hybrid DFT (HSE06) predicts that the (11-20) ordered In0.6Al0.4Sb surface (space group R3m) (6.8 Å slab) has a conduction band minimum below the vacuum level of 4.43 eV.

hybrid DFT (HSE06) gives Au3Ga2Al (space group Pmmn) (remark: doubtful: it includes the strain energy of another functional's geometry) a heat of formation of -0.25 eV per atom.

BEEF-vdW predicts that the (110) SrAuBi surface (space group F-43m) (12.5 Å slab) has a conduction band minimum below the vacuum level of 3.63 eV.

v2-sregTM gives a neutral Te vacancy (site 1 of 8) in MgCd5Hg2Te8 (space group Pm) (32-atom cell) an average DOS within approximately ±0.4 eV of the Fermi level of 0.154 states/eV per atom.

DFT (LDA) predicts that Te_Se (site 4 of 4) in Ga3Se2S (space group P3m1) (1 of 12 replaced) (remark: doubtful: it includes the strain energy of another functional's geometry) has a ΔE_sub of 0.67 eV.

DFT (r2SCAN) gives Ru_Fe (site 2 of 4) in MnFe4Pt4Ni (space group P4mm) (Ru doping level: 12.5%) (remark: not the ground state) an average DOS within approximately ±0.4 eV of the Fermi level of 0.654 states/eV per atom, a spin polarization P close to the Fermi level of -33.68 %, a net magnetic moment of the simulation cell (spin only) of 34.41 μB and a largest single-site spin moment (m_max) of 3.875 μB.

DFT (PBEsol) gives the (101) Fe2Pt5Ni3 surface (space group P4/mmm) (10.6 Å slab) a magnetization M of 0.99 μB/atom.

LDA (VWN) predicts that the (110) surface of Sc2TiAs3 (space group I4/mmm) (10.6 Å film) has an average DOS within approximately ±0.2 eV of the Fermi level of 0.405 states/eV per atom.